Compound  Space group  Theory  Result
Y3MgNi8  R3m, No. 160  r2SCAN  bare Drude plasma energy 2.79 eV; minimum unscreened ħω_p over polarizations 2.72 eV; lowest volume plasmon energy E_p 11.68 eV; −Re(ε)/Im(ε) at a wavelength of 633 nm 0.32; percentage of solar radiation absorbed by an opaque slab 38 %; visible light transmittance of a 10 nm film 25 %
ErNiSi3  Cmmm, No. 65  r2SCAN  bare Drude plasma energy 4.31 eV; minimum unscreened ħω_p over polarizations 2.65 eV; lowest volume plasmon energy E_p 17.79 eV; percentage of solar radiation absorbed by an opaque slab 47 %; visible light transmittance of a 10 nm film 22 %; hyperbolic window width 0.00 eV
Sc3MgZr4  P-1, No. 2  r2SCAN  bare Drude plasma energy 2.06 eV; minimum unscreened ħω_p over polarizations 1.77 eV; lowest volume plasmon energy E_p 14.22 eV; −Re(ε)/Im(ε) at a wavelength of 633 nm 0.08; percentage of solar radiation absorbed by an opaque slab 40 %; visible light transmittance of a 10 nm film 22 %
LiZrPt  Cmcm, No. 63  r2SCAN  bare Drude plasma energy 3.63 eV; minimum unscreened ħω_p over polarizations 3.18 eV; lowest volume plasmon energy E_p 11.23 eV; −Re(ε)/Im(ε) at a wavelength of 633 nm 0.21; percentage of solar radiation absorbed by an opaque slab 46 %; visible light transmittance of a 10 nm film 36 %